Computed values

According to HSE06 on r2SCAN geometries, an O atom (bonded to 1 In, 1 Ga and 1 Zn; to 1 In, 1 Ga and 2 Zn without the defect; 1.64 Å from the defect) at interstitial H (charge -1; as a hydroxyl; nearest metals Zn at 2.2 Å, Zn at 2.4 Å, In at 2.8 Å, Ga at 2.9 Å and Zn at 3.1 Å) in InGaZnO4 (amorphous) (remark: such values missed their lab check; a learned potential made the glass; metals trap two of the electrons, and in HSE06 such forms are almost never as stable as charge +1; includes a lasting rearrangement of the glass) has a nuclear quadrupole coupling constant C_Q of ¹⁷O of -2.91 MHz.